DFT results

Task: estimate the AM05 result for MoRu2Ni (P4/mmm) (+1.6% uniaxial strain along [100]).
Answer: density of states within about 0.2 eV of the Fermi level 0.683 states/eV per atom, mean Fermi velocity 4.488 10⁵ m/s, energy relative to the unstrained cell 3.390 meV/atom and uniaxial stress, positive in tension 5.205 GPa

Task: estimate the LDA result for Zn$_4$NiCuGa$_2$ (P4/mmm, No. 123).
Answer: density of states within about 0.2 eV of the Fermi level 0.322 states/eV per atom

Task: estimate the PBEsol result for W$_3$Pt (Pm$\bar{3}$n, No. 223).
Answer: density of states within about 0.2 eV of the Fermi level 0.897 states/eV per atom

Q: What does revTPSS give for InGa3PNAs2 (Pmm2)?
A: The density of states within about 0.2 eV of the Fermi level is 0.049 states/eV per atom.

Task: estimate the r2SCAN result for Sc$_2$CoRh$_3$Sn$_2$ (Fmmm, No. 69) (uniaxial [100] strain of +1.5%).
Answer: density of states within about 0.2 eV of the Fermi level 0.525 states/eV per atom, energy relative to the unstrained cell 1.128 meV/atom and uniaxial stress, positive in tension 1.785 GPa

Task: estimate the AM05 result for Ti$_5$WPt$_4$ (P4/mmm, No. 123).
Answer: density of states within about 0.2 eV of the Fermi level 1.068 states/eV per atom

Task: estimate the TM result for V3S5Se (P3m1).
Answer: density of states within about 0.2 eV of the Fermi level 0.381 states/eV per atom, spin polarisation near the Fermi level -54.16 % and largest spin moment on one atom 0.843 μB

Task: estimate the r2SCAN result for Fe$_2$PtAlC (P4/mmm, No. 123) (keeping the Fe$_2$NiAlC lattice).
Answer: density of states within about 0.2 eV of the Fermi level 0.540 states/eV per atom, spin polarisation near the Fermi level -30.17 % and largest spin moment on one atom 1.892 μB

Q: What does PBEsol give for CeAg3Bi2 (P-3m1) (remark: doubtful)?
A: The density of states within about 0.2 eV of the Fermi level is 1.728 states/eV per atom.

Q: What does PBEsol give for TiNbSi$_4$ (F222, No. 22) (uniaxial [010] strain of -2.4%)?
A: The density of states within about 0.2 eV of the Fermi level is 0.257 states/eV per atom, the energy relative to the unstrained cell is 9.157 meV/atom and the uniaxial stress, positive in tension is -8.669 GPa.

Q: What does PBEsol give for Ti$_6$O (P$\bar{3}$1m, No. 162)?
A: The density of states within about 0.2 eV of the Fermi level is 0.750 states/eV per atom.

Task: estimate the HSE06 result for TiAgSi$_2$ (P4/nmm, No. 129) (keeping the HfAgSi$_2$ lattice).
Answer: density of states within about 0.2 eV of the Fermi level 0.478 states/eV per atom

Q: What does HSE06 give for Nb$_8$Co (Fmmm, No. 69) (external pressure of 4 GPa)?
A: The density of states within about 0.2 eV of the Fermi level is 0.814 states/eV per atom, the spin polarisation near the Fermi level is 6.24 % and the largest spin moment on one atom is 1.868 μB.

Task: estimate the optB88-vdW result for NiSbSe4 (C2/m) (at 0.5 GPa).
Answer: density of states within about 0.2 eV of the Fermi level 0.617 states/eV per atom

Q: What does HSE06 give for Ti$_3$Fe$_4$Ga (P4/mmm, No. 123) (remark: doubtful)?
A: The density of states within about 0.2 eV of the Fermi level is 0.260 states/eV per atom.

Task: estimate the r²SCAN+D3(BJ) result for TiSeTe (P21/m).
Answer: density of states within about 0.2 eV of the Fermi level 0.317 states/eV per atom

Task: estimate the PBEsol result for Zr$_2$Ag$_5$ (I4/mmm, No. 139).
Answer: density of states within about 0.2 eV of the Fermi level 0.454 states/eV per atom

Q: What does AM05 give for Cd$_3$PdGa$_3$Sn$_2$ (P$\bar{6}$2m, No. 189) (remark: doubtful)?
A: The density of states within about 0.2 eV of the Fermi level is 0.370 states/eV per atom.

Q: What does r2SCAN give for Ru$_2$RhAl$_3$ (P4/mmm, No. 123)?
A: The density of states within about 0.2 eV of the Fermi level is 0.572 states/eV per atom.

Task: estimate the SG4 result for Y$_3$Co (Cmcm, No. 63) (external pressure of 6 GPa).
Answer: density of states within about 0.2 eV of the Fermi level 1.212 states/eV per atom

Q: What does LDA give for TiMnSb (P4/nmm, No. 129)?
A: The density of states within about 0.2 eV of the Fermi level is 0.553 states/eV per atom.

Q: What does PBEsol give for ordered ScAs$_{0.5}$Sb$_{0.5}$ (P4/mmm, No. 123)?
A: The density of states within about 0.2 eV of the Fermi level is 0.149 states/eV per atom, the shear modulus (Hill average) is 45.82 GPa, the Young's modulus (Hill average) is 115.5 GPa, the energy relative to the P63/mmc structure is 57.51 meV/atom, the Poisson's ratio (Hill average) is 0.260 and the longitudinal speed of sound in a polycrystal is 5.142 km/s.

Task: estimate the PBEsol result for Y$_2$AuPd$_3$ (P4mm, No. 99) (uniaxial [100] strain of +1.5%) (remark: doubtful).
Answer: density of states within about 0.2 eV of the Fermi level 0.444 states/eV per atom

Q: What does OFR2 give for TiCo$_2$NiSi$_4$ (Pm, No. 6)?
A: The density of states within about 0.2 eV of the Fermi level is 0.468 states/eV per atom.